Simulation summary

α-cristobalite SiO2(101) with 4.9 single silanols per nm², etch step (*O)2(*S)SiF + HCl(g) → (*O)(*S)SiClF + *OH (HCl breaking the Si-O back bond; S in place of one of the site's O neighbours), 1.63 nm² cell by HSE06-D3(BJ)//r2SCAN+rVV10 (remark: not checked against measurements) => E_ads of the reactant prior to reaction (more negative = stronger binding) -0.34 eV, energy change from the separated reactants to the product 0.78 eV, lowest reaction energy found among the sites, separated reactants to product 0.21 eV
adsorbed Ta monomer at a type-B step (triangular microfacet) on Cu(111) by transition-state theory on PBEsol with r2SCAN+rVV10's prefactor (remark: the same calculation in r2SCAN+rVV10 missed its lab check on barriers; the adatom is metastable, as it's lower once it enters or rearranges the surface; functionals disagree on its spin) => hopping rate per path along the step edge, at its foot, at 25 °C 1.6e+06 s⁻¹, hopping rate per path along the step edge, at its foot, at 100 °C 2.7e+07 s⁻¹, hopping rate per path along the step edge, at its foot, at 250 °C 6.6e+08 s⁻¹, hopping rate per path along the step edge, at its foot, at 400 °C 3.9e+09 s⁻¹
polar orthorhombic (Pca21) ZrO2 with Sc on 6.25% of the cation sites and compensating vacancies on 1.56% of the O sites, (111) film at -3% biaxial strain, one quasi-random Zr30Sc2O63 cell by r²SCAN (remark: not checked against measurements) => calculated bandgap energy (counting any defect levels) 3.8 eV
bixbyite In2O3 [#206], substitutional Si impurity at the O site by DD-RSH-CAM (remark: this charge state isn't settled) => nearest-neighbour distance dNN of Si (neighbour: O), charge +6 1.60 Å, off-center displacement of Si (charge state +6) 1.96 Å, nearest-neighbour distance dNN of Si (neighbour: O), charge +4 1.60 Å, off-center displacement of Si (charge state +4) 2.68 Å